DFT results

InGaP2 in P3m1, -1.5% biaxial strain in the (0001) plane by PET-OMat-S (machine-learned potential) => energy relative to the unstrained cell 5.161 meV/atom, mean in-plane stress, positive in tension -2.316 GPa
Mg2LuBiO6 in R3 by PBEsol => electron effective mass 0.40 m_e
CaMg2Hf9C3 in P-3m1 by PBEsol => formation energy -0.21 eV/atom
ZrSnPt2Se8 in P1 by GW (G0W0 from r²SCAN) => calculated smallest direct gap 1.478 eV
TiCuAgF8 in P3m1, P = 16 GPa by LDA (remark: doubtful) => density of states within about 0.4 eV of the Fermi level 0.507 states/eV per atom, largest spin moment on one atom 0.000 μB
titanium orthosilicate in Pmmm, (001) in-plane biaxial strain of -3% by mBJ => calculated band gap 2.20 eV
C17H15PO4 in P1 by r²SCAN+D3(BJ) (remark: doubtful) => electron effective mass 3.34 m_e
LaCrSi in P4/nmm by PBEsol => magnetic moment 0.84 μB/atom